First-principles data

Formula & Space group & Functional & Shear modulus of elasticity [GPa] & Young's modulus E [GPa] & Poisson's ratio ν & Volumetric mass density [g/cm^3] & Hydrostatic bulk modulus [GPa] & Universal anisotropy index A^U \\
\hline
La2CuRhO6 & No. 148 & DFT-r2SCAN & 60.8 & 164 & 0.35 & 7.41 & 175 & 0.22 \\